GGA-PBEsol run on SnSi3C2Ge2 (Pmm2), +2.4% biaxial strain in the (001) plane finished: mean density of states in a window of roughly ±0.2 eV centred on EF = 0.261 states/eV per atom, mean biaxial stress (tension positive) = 2.892 GPa
PW91 run on In2GaAsBi2 (P3m1), at 2 GPa finished: mean density of states in a window of roughly ±0.2 eV centred on EF = 0.080 states/eV per atom
r²SCAN run on C54 TiGe2 (Fddd), shear strain of +3.6% between the [010] and [001] directions finished: mean density of states in a window of roughly ±0.2 eV centred on EF = 0.328 states/eV per atom
GGA-PBEsol run on C4 Hf3 Nb3 (P3m1) finished: mean density of states in a window of roughly ±0.2 eV centred on EF = 0.499 states/eV per atom
RPBE run on Al3 N2 P1 (P3m1) finished: mean density of states in a window of roughly ±0.2 eV centred on EF = 0.108 states/eV per atom
r²SCAN run on NbWGeSi3 (Cm), at 2 GPa finished: mean density of states in a window of roughly ±0.2 eV centred on EF = 0.240 states/eV per atom
GGA-PBEsol run on CrWN2 (Pmm2) finished: mean density of states in a window of roughly ±0.2 eV centred on EF = 0.611 states/eV per atom, average vF = 3.429 10⁵ m/s
GGA-PBEsol run on N5 Nb2 Ti3 (I4/mmm), under uniaxial strain of +1% in the [100] direction finished: mean density of states in a window of roughly ±0.2 eV centred on EF = 0.438 states/eV per atom, total energy per atom referenced to zero strain = 1.276 meV atom⁻¹, uniaxial stress (tension positive) = 4.203 GPa
GGA-PBEsol run on C3 Hf1 N1 Zr3 (R3m), +2.4% (0001) biaxial strain finished: mean density of states in a window of roughly ±0.2 eV centred on EF = 0.159 states/eV per atom, total energy per atom referenced to zero strain = 22.64 meV atom⁻¹, mean biaxial stress (tension positive) = 11.99 GPa
LAK run on L10 PtMn, 10 GPa, relaxed from P4/mmm finished: mean density of states in a window of roughly ±0.2 eV centred on EF = 0.301 states/eV per atom, average vF = 8.511 10⁵ m/s, spin polarisation near the Fermi level = -26.76 %, highest spin moment of any atom = 4.022 μB [lab value: PtMn (P4/mmm) at ambient pressure: ordered moment = 4.3 μB (for Mn, atomically ordered)]
r²SCAN run on CaNTe3 (R-3) finished: mean density of states in a window of roughly ±0.2 eV centred on EF = 0.240 states/eV per atom
GGA-PBEsol run on Hf3 Pt1 Si4 (Pm), at the lattice parameters of Ti3PtSi4 finished: mean density of states in a window of roughly ±0.2 eV centred on EF = 0.398 states/eV per atom
GGA-PBE run on Al1 La2 O6 Ru1 (P4/mmm), pressure: 4 GPa finished: mean density of states in a window of roughly ±0.2 eV centred on EF = 0.349 states/eV per atom
GGA-PBE run on C1 Hf2 N1 (P4/mmm), +2% (100) biaxial strain finished: mean density of states in a window of roughly ±0.2 eV centred on EF = 0.232 states/eV per atom, average vF = 8.726 10⁵ m/s, mean biaxial stress (tension positive) = 10.55 GPa
r²SCAN+D3(BJ) run on Ge1 S2 Sn1 Te2 (Pm), pressure: 1.5 GPa finished: mean density of states in a window of roughly ±0.2 eV centred on EF = 0.395 states/eV per atom
GGA-PBEsol run on Ag5 Cu1 Sn2 (Pm), shear strain of +1.12% between the [001] and [010] directions finished: mean density of states in a window of roughly ±0.2 eV centred on EF = 0.262 states/eV per atom, total energy per atom referenced to zero strain = 0.223 meV atom⁻¹, shear stress component = 0.381 GPa